- MoReS₃Se (Cm, no. 8), neutral sulfur-on-rhenium antisite (next to 6 S), relative to the pure elements, supercell of 24 atoms: rVV10 formation energy 2.94 eV
- InGa4BP6 (No. 156), neutral gallium-on-indium antisite (Ga(In)), 48-atom cell, from the pure elements: DFT-r2SCAN formation energy -0.73 eV
- V2RhPt (No. 65), neutral vanadium-on-platinum antisite, 32-atom cell, from the pure elements: r2SCAN+SOC formation energy 1.61 eV
- Rb2TcF6 (No. 164), neutral interstitial lithium atom (Li(i)), 27-atom cell, from the pure elements: PET-OMAD-S (machine-learned potential) formation energy -2.05 eV
- ordered In0.75Ga0.25Sb (No. 121), neutral indium vacancy (V(In)) (site 2 of 2), 40-atom cell, from the pure elements: PET-OMat-S (machine-learned potential) formation energy 1.95 eV
- NaBiZr2O6 (C2/m), neutral Zr vacancy, 30-atom cell, from the pure elements: DFT-r2SCAN formation energy 10.83 eV
- BeCd2HgTe4 (Pmm2), neutral Te vacancy (next to 1 Be), 32-atom cell, from the pure elements: DFT-PBEsol formation energy 1.89 eV
- AgRhF4 (No. 15), neutral silver vacancy (V(Ag)), 24-atom cell, from the pure elements: DFT-r2SCAN formation energy 1.13 eV
- K2LiSb (No. 63), neutral lithium vacancy (V(Li)), 32-atom cell, from the pure elements: optPBE-vdW (remark: doubtful: it includes the strain energy of another functional's geometry) formation energy 1.39 eV
- InGa2Al4N7 (No. 160), neutral nitrogen vacancy (V(N)) (site 4 of 7), 42-atom cell, from the pure elements: optB88-vdW (remark: doubtful: it includes the strain energy of another functional's geometry) formation energy 4.89 eV
- NaAuS (No. 194), neutral gold vacancy (V(Au)), 24-atom cell, from the pure elements: PET-OMat-S (machine-learned potential) (remark: doubtful: the cell's symmetry or starting geometry may have kept it from a lower structure) formation energy -0.12 eV
- Ga2AlPSb2 (I-4m2), neutral Al vacancy, 30-atom cell, from the pure elements: DFT (LDA) (remark: doubtful: it includes the strain energy of another functional's geometry) formation energy 2.32 eV
- BeCd3S2Te2 (No. 160), neutral interstitial hydrogen atom (H(i)), 32-atom cell, from the pure elements: DFT-r2SCAN (remark: doubtful) formation energy 2.01 eV
- Sn2Ge3SSe4 (No. 8), neutral germanium vacancy (V(Ge)) (site 2 of 3), 30-atom cell, from the pure elements: MACE-MPA-0 (machine-learned potential) formation energy -0.09 eV
- SrTaIr2Al (No. 119), neutral aluminum-on-iridium antisite (Al(Ir)), 25-atom cell, from the pure elements: MS-B86bl (remark: doubtful: it includes the strain energy of another functional's geometry) formation energy 1.50 eV
- La2AuGa7 (No. 115), neutral interstitial helium atom (He(i)), 30-atom cell, from the pure elements: DFT-r2SCAN formation energy 1.98 eV